| Compound | Symmetry | System | Theory | Minimum Pd–N interatomic distance in charge state +1 [Å] | off-centre displacement of the Pd atom at charge +1 [Å] | Minimum Pd–N interatomic distance in charge state 0 [Å] | off-centre displacement of the Pd atom at charge 0 [Å] | Minimum Pd–N interatomic distance in charge state -1 [Å] | off-centre displacement of the Pd atom at charge -1 [Å] |
|---|---|---|---|---|---|---|---|---|---|
| Si2CN4 | Aea2 | substitutional palladium impurity at the silicon site | r2SCAN | 1.96 | 0.37 | 2.00 | 0.42 | 2.01 | 0.49 |